Computed values

- TiRuIr2O8 (Cmm2), neutral Ir vacancy (site 2 of 2), 24-atom cell: PBE avg. 1NN radial relaxation around the defect (+ outward, − inward) 0.156 Å, greatest distance moved by any host atom 0.310 Å
- MoN (P63/mmc), Ti substituting for Mo (site 1 of 2), 1 in 16: PBE mean density of states in a window of roughly ±0.4 eV centred on EF 0.383 states/eV per atom
- Hf1 O12 Pb1 Si2 Zr2 (C2, #5): HSE06 computed energy band gap 4.10 eV
- ordered CdSe0.5Te0.5 (P3m1, #156), (11-20)-oriented surface, d_slab = 6.7 Å: PBEsol electron affinity (EA) 3.91 eV
- ordered AlP0.5Sb0.5 (P-4m2, #115), neutral Sb-on-P antisite defect (Sb_P), 32-atom cell, μi = μi(pure element): PBEsol (remark: doubtful: it includes the strain energy of another functional's geometry) energy of formation 0.58 eV
- C3 Ta3 Ti1 (R3m, #160): LDA mean density of states in a window of roughly ±0.4 eV centred on EF 0.429 states/eV per atom
- ordered CrI0.5ClBr1.5, freestanding sheet: LDA (remark: doubtful) electron affinity (EA) 4.87 eV
- rock-salt CdS (Fm-3m, #225), Zn substitutional on Cd (Zn_Cd), 1 out of 16: r²SCAN lattice constant a 5.453 Å, average distance from the dopant site to its 6 nearest neighbors 2.667 Å, change in average atomic volume -0.570 %
- Mo1 W5 (Cmmm, #65): EAM (force field) average volume per atom 15.9 Å³ per atom
- ordered Cs2Hf0.5Zr0.5I6 (R-3m, #166): PBE (remark: doubtful: it includes the strain energy of another functional's geometry) ΔHf -1.71 eV/atom
- ordered In2.5Ga0.5AsN2 (Cm, #8): LDA ΔHf -0.25 eV/atom
- ordered K2Na2OI1.5Cl0.5 (Amm2, #38): PBE0 computed energy band gap 3.40 eV
- 2H-SiC (P6_3mc, #186), N substitutional on C (N_C), 1 out of 18: SevenNet-0 (machine-learned potential) substitution energy -1.56 eV
- romarchite (SnO), Ga substitutional on Sn (Ga_Sn), 1 out of 16: r2SCAN+rVV10 substitution energy 0.41 eV
- Mo1 Ta6 (C2/m, #12): PET-OMAD-S (machine-learned potential) ΔHf -0.06 eV/atom
- Al1 Au1 S3 (Cc, #9), (010)-oriented surface, d_slab = 11.3 Å: PBE computed smallest direct gap 0.729 eV
- SmSI-type HfNCl, with +1.6% equibiaxial strain parallel to (0001) in the ordered crystal's frame: PBE+D3(BJ) computed maximum gap around the Fermi energy 2.199 eV, computed E_LUMO − E_HOMO 2.199 eV; vs lab value: unstrained HfNCl (β, R-3m): band gap 3.5 eV (indirect, approximate)
- ordered Cd0.5Zn0.5Se0.25Te0.75 (R3m, #160), P substitutional on Se (P_Se), 1 out of 4: PBE lattice constant a 4.415 Å, c 43.86 Å, average distance from the dopant site to its 4 nearest neighbors 2.515 Å, change in average atomic volume -1.142 %
- BaTi2As2O (P4/mmm), neutral Ti-on-As antisite, 24-atom cell, from the pure elements: PBE energy of formation 4.59 eV
- Co1 Ni1 Si4 (P4/mmm, #123), neutral Si interstitial (Si_i), 24 atoms/cell: PBE mean density of states in a window of roughly ±0.4 eV centred on EF 0.229 states/eV per atom
- L11 NiCu, (11-20)-oriented surface, d_slab = 6.2 Å: PBEsol workfunction 4.65 eV
- Ge1 Rh1 (Pnma, #62), (001)-oriented surface, d_slab = 12.9 Å: PBEsol mean nearest-neighbor separation 2.443 Å, extent of the slab's atomic coordinates along the surface normal 11.76 Å, minimum distance between any two atoms 2.422 Å
- Al1 Mo1 (Cmmm, #65), (010)-oriented surface, d_slab = 8.7 Å: PBE (remark: doubtful) mean density of states in a window of roughly ±0.2 eV centred on EF 0.945 states/eV per atom
- In1 N7 Sc6 (C2/m, #12), neutral Sc vacancy defect (Vac_Sc) (site 1 of 3), 28-atom cell, μi = μi(pure element): PBEsol energy of formation 9.61 eV
- CrB-type CaSi, (100)-oriented surface, d_slab = 4.5 Å: r²SCAN computed energy band gap 0.00 eV
- MnP-type PtSi, (100)-oriented surface, d_slab = 13.9 Å: optB88-vdW mean density of states in a window of roughly ±0.2 eV centred on EF 0.280 states/eV per atom
- Bi1 I1 Te1, Si substitutional on Bi (Si_Bi) in a sheet, biaxial strain ε∥ = +0.75%, Si doping level 25%: PBE+D3(BJ) (remark: doubtful) electron affinity (EA) 4.92 eV
- Cu3 Pt1 (P2/m, #10), (100)-oriented surface, d_slab = 12.6 Å: PBEsol workfunction 4.80 eV
- Ga2 N1 P1 (P3m1, #156): PBE mean density of states in a window of roughly ±0.4 eV centred on EF 0.073 states/eV per atom
- InTe (Fm-3m), Br substituting for Te, 1 in 16: PBE substitution energy -0.42 eV
- rock-salt VC, Ta substitutional on vanadium (Ta_V), 1 out of 16: r²SCAN mean density of states in a window of roughly ±0.4 eV centred on EF 0.522 states/eV per atom
- ordered Ga0.5Al0.5As0.5Sb0.5 (R3m, #160), neutral Sb vacancy defect (Vac_Sb), 28-atom cell, μi = μi(pure element): PET-MAD-S 1.6 (machine-learned potential) energy of formation 2.91 eV